[PBEsol] monoclinic H2MnP2O7 (space group C2/c, no. 15), silicon substitutional on phosphorus, substitution level 1/8: total magnetic moment per cell = 19 Bohr magnetons, largest local spin magnetic moment μ_spin = 4.122 Bohr magnetons
[LDA] orthorhombic B3N2P (space group C222, no. 21), neutral nitrogen vacancy defect (site 1 of 3), 72-atom supercell: total magnetic moment per cell = 0.962 Bohr magnetons, largest local spin magnetic moment μ_spin = 0.213 Bohr magnetons
[BEEF-vdW] CaMn2NAs (space group Cmcm), neutral As vacancy, 30-atom cell: total magnetic moment per cell = 0.995 Bohr magnetons, largest local spin magnetic moment μ_spin = 3.451 Bohr magnetons
[DD-RSH-CAM] trigonal Mo2SSe2Te (space group P3m1, no. 156), bismuth substitutional on tellurium, substitution level 1/4 (remark: doubtful: a missing or small moment may come from starting with too little spin, or none): total magnetic moment per cell = 0.000 Bohr magnetons, largest local spin magnetic moment μ_spin = 0.000 Bohr magnetons
[r2SCAN+rVV10] rhombohedral Al2FeLaO6 (space group R3, no. 146), neutral aluminum vacancy defect (site 2 of 2), 40-atom supercell (remark: not the ground state): total magnetic moment per cell = 17 Bohr magnetons, largest local spin magnetic moment μ_spin = 4.011 Bohr magnetons
[r2SCAN+rVV10] rhombohedral TlRbI2 (space group R-3m, no. 166), cadmium substitutional on thallium, substitution level 1/7: total magnetic moment per cell = 1 Bohr magnetons, largest local spin magnetic moment μ_spin = 0.529 Bohr magnetons
[LDA] orthorhombic GaIn3Se4 (space group Pmm2, no. 25), mercury substitutional on gallium, substitution level 1/4 (remark: doubtful): total magnetic moment per cell = 0.000 Bohr magnetons, largest local spin magnetic moment μ_spin = 0.000 Bohr magnetons
[r2SCAN50] In3Ga4AlN8 (space group P3m1), neutral Ga vacancy (site 4 of 4), 48-atom cell: total magnetic moment per cell = 3 Bohr magnetons, largest local spin magnetic moment μ_spin = 0.570 Bohr magnetons
[r²SCAN] hexagonal NaSe (space group P63/mmc, no. 194), arsenic substitutional on selenium, substitution level 1/16: total magnetic moment per cell = 1 Bohr magnetons, largest local spin magnetic moment μ_spin = 0.319 Bohr magnetons
[HSEsol] Cr3Se4 (space group P-1), V substituting for Cr (site 1 of 2), 1 in 12: total magnetic moment per cell = 1 Bohr magnetons, largest local spin magnetic moment μ_spin = 3.446 Bohr magnetons
[r2SCAN+D3(BJ)] Ba2Bi2Se5 (space group P-3m1), neutral Bi-on-Se antisite (next to 6 Ba), 36-atom cell: total magnetic moment per cell = 0.926 Bohr magnetons
[r2SCAN+rVV10] La2Zr2O7 (space group Fd-3m), Fe substituting for Zr, 1 in 8: total magnetic moment per cell = 4 Bohr magnetons, largest local spin magnetic moment μ_spin = 3.345 Bohr magnetons